Computed values

KH4F5 [I4_1/a, no. 88]
functional: r2SCAN
low-frequency dielectric constant: 3.8

BaDy2NiO5 [Immm, no. 71]
functional: r²SCAN+U and HSE06
low-frequency dielectric constant: 21.4

FeTiTaO6 [P4_2nm, no. 102]
functional: r²SCAN+U and HSE06
low-frequency dielectric constant: 56.9

lanthanum pentaphosphide [P2_1/m, no. 11]
functional: r2SCAN
low-frequency dielectric constant: 14.7

Sc6WO12 [R-3]
functional: r2SCAN
low-frequency dielectric constant: 30.1

As2O3 [P21]
functional: r²SCAN and r²SCAN+rVV10
low-frequency dielectric constant: 7.1
expt.: As2O3 (senarmontite type, Fd-3m): static permittivity 3.3

CsBi2Br7 [P-1]
functional: r²SCAN and r²SCAN+rVV10
low-frequency dielectric constant: 11.4

BaSrTa2O7 [Immm, no. 71]
functional: r2SCAN
low-frequency dielectric constant: 47.7

YIn(BO3)2 [R-3, no. 148]
functional: r2SCAN
low-frequency dielectric constant: 11.1

Ba3(BO3)(PO4) [P63mc]
functional: r2SCAN
low-frequency dielectric constant: 12.4

Mg2InMoO6 [P1, no. 1]
functional: r²SCAN+U and HSE06
low-frequency dielectric constant: 16.8

CuAuGa2Te4 [I-4, no. 82]
functional: r²SCAN and r²SCAN+rVV10
low-frequency dielectric constant: 15.8

Fe(H2PO4)2·2H2O [P2_1/c, no. 14]
functional: r²SCAN+U+rVV10 and HSE06
low-frequency dielectric constant: 5.3

AgCr(SO4)2 [C2/m, no. 12]
functional: r²SCAN+U and HSE06
low-frequency dielectric constant: 7.8

CuMgO2 [P21/m]
functional: r²SCAN and HSE06
low-frequency dielectric constant: 10.4

K2AuSb [Cmcm, no. 63]
functional: r²SCAN and r²SCAN+rVV10
low-frequency dielectric constant: 11.7

CaNi2O4 [P2/c, no. 13]
functional: r²SCAN+U and HSE06
low-frequency dielectric constant: 9.9

PdSnF6 [P-31c, no. 163]
functional: r²SCAN and HSE06
low-frequency dielectric constant: 5.4

AgMgAsO4 [I-4, no. 82]
functional: r2SCAN
low-frequency dielectric constant: 6.3

Y3ScO6 [Ia-3]
functional: r2SCAN
low-frequency dielectric constant: 14.5

Ca2GeS4 [Pnma, no. 62]
functional: r²SCAN and r²SCAN+rVV10
low-frequency dielectric constant: 7.9

ordered Hg0.5Zn0.5Se [Pmn2_1, no. 31]
functional: r²SCAN and r²SCAN+rVV10
low-frequency dielectric constant: 14.9

K6CoSe4 [P63mc]
functional: r²SCAN+rVV10 and HSE06
low-frequency dielectric constant: 6.5

GaRhS3 [Pnma]
functional: r2SCAN
low-frequency dielectric constant: 9.6

MgZnS2 [Cm]
functional: r2SCAN
low-frequency dielectric constant: 7.5

Sr2MnWO6 [P2_1/c, no. 14]
functional: r²SCAN+U and HSE06
low-frequency dielectric constant: 25.8

Li8SnO6 [R-3]
functional: r2SCAN
low-frequency dielectric constant: 10.7

ZnHfN2 [I-42d, no. 122]
functional: r2SCAN
low-frequency dielectric constant: 11.4

ZnInAlS4 [I-4, no. 82]
functional: r2SCAN
low-frequency dielectric constant: 8.3

lithium triniobate [Cmcm, no. 63]
functional: r2SCAN
low-frequency dielectric constant: 15.9
expt.: LiNb3O8 (P21/c): static permittivity 34 (ceramic, at microwave frequency)

Tl2PbHfS4 [C2/c]
functional: r²SCAN and r²SCAN+rVV10
low-frequency dielectric constant: 33.5

CaLaMgAl2Si3O12(OH) [P2_1/m, no. 11]
functional: r2SCAN
low-frequency dielectric constant: 13.2